DFT results

Formula  System  Theory  Remark  Result
surface reaction AlH2Cl* → AlH2* + Cl* over θ-CuAl2(101) (Al/Cu termination)  -  RPBE//rev-vdW-DF2  -  intrinsic activation energy of the surface step, from the adsorbed reactant 0.33 eV; E_TS relative to the gas-phase reactant -0.71 eV
*HfH(NH2)F → *HfH(NH2) + *F on the Hf/N-terminated HfN(100) facet  -  rev-vdW-DF2  this method missed its lab check  intrinsic activation energy of the surface step, from the adsorbed reactant 1.08 eV
decomposition of SiH4* to SiH3* + H* over Mo(110) in the presence of coadsorbed cyclopentadienyl (Cp) at 2.3 nm⁻²  in-plane cell area 1.75 nm²  optB88-vdW//rev-vdW-DF2  the same calculation in rev-vdW-DF2 missed its lab check on clean surfaces' barriers; an adsorbed state may be short-lived; it may split as it lands  intrinsic activation energy of the surface step, from the adsorbed reactant 0.01 eV
the reaction Al(CH3)2Cl* → Al(CH3)Cl* + CH3* on Al-terminated Al3Ti(110) precovered with 15.0 F per nm²  1.4 nm² cell  RPBE//rev-vdW-DF2  the surface itself rearranges; the layer rearranges into a higher form than its reference, and a lower one may exist; the layer has a lower arrangement that the search missed; the barrier may be too high, as the path starts above the reactants' lowest state; may include a further rebuilding of the surface  intrinsic activation energy of the surface step, from the adsorbed reactant 1.55 eV
surface reaction cyclo[C(CH3)(O)CHCHCHCH]* → (MeCp)* + O* over the (100) surface of Rh  -  optB88-vdW//rev-vdW-DF2  the same calculation in rev-vdW-DF2 missed its lab check  intrinsic activation energy of the surface step, from the adsorbed reactant 0.69 eV
reaction Zr(CH3CH(CH2)CH3)CpCl2* → ZrCpCl2* + CH3CH(CH2)CH3* on Al-terminated D023-ZrAl3(110)  -  rev-vdW-DF2  this method missed its lab check; the barrier may be too low, as DFT didn't follow the whole path  intrinsic activation energy of the surface step, from the adsorbed reactant 0.11 eV
elementary step RuCl2(CO)3* → RuCl2(CO)2* + CO* over the Al termination of RuAl(100) covered by an additional 14.9 Al atoms per nm²  in-plane cell area 1.07 nm²  optB88-vdW//rev-vdW-DF2  the same calculation in rev-vdW-DF2 missed its lab check on clean surfaces' barriers; it may split as it lands; the layer is metastable; only an estimate, as no saddle converged; further bonds break past the saddle  intrinsic activation energy of the surface step, from the adsorbed reactant 0.77 eV
reaction Co(iPr-amd)2* → Co(iPr-amd)* + iPr-amd* on Co/Si-terminated CoSi(100) precovered with 20.5 Co per nm²  1.56 nm² cell, iPr-amd: N,N'-diisopropylacetamidinate  rev-vdW-DF2  this method missed its lab check on clean surfaces' barriers; only an estimate, as no saddle converged  intrinsic activation energy of the surface step, from the adsorbed reactant 0.97 eV; E_TS relative to the gas-phase reactant -4.00 eV
decomposition of surface-bound CH into carbon and H adatoms on Ir(100)  -  rev-vdW-DF2  this method missed its lab check  intrinsic activation energy of the surface step, from the adsorbed reactant 1.03 eV
splitting of chemisorbed CH3CHCH into adsorbed CH3CCH and a hydrogen adatom on Si-terminated Mo5Si3(110)  -  RPBE//rev-vdW-DF2  -  intrinsic activation energy of the surface step, from the adsorbed reactant 0.81 eV
elementary step Si2H6* → SiH3SiH2* + H* on the Si-terminated (10-12) surface of TaSi2 at a preadsorbed Si coverage of 11.8 nm⁻²  in-plane cell area 1.53 nm²  rev-vdW-DF2  this method missed its lab check on clean surfaces' barriers  intrinsic activation energy of the surface step, from the adsorbed reactant 0.68 eV; reverse barrier height, E_b,rev, from products at infinite separation on the surface 1.87 eV; E_TS relative to the gas-phase reactant 0.21 eV
decomposition of surface-bound SiHF2 to surface-bound SiF2 and hydrogen adatom on Pt(111)  -  rev-vdW-DF2  this method missed its lab check; the saddle is mainly another motion than the bond's breaking  intrinsic activation energy of the surface step, from the adsorbed reactant 0.06 eV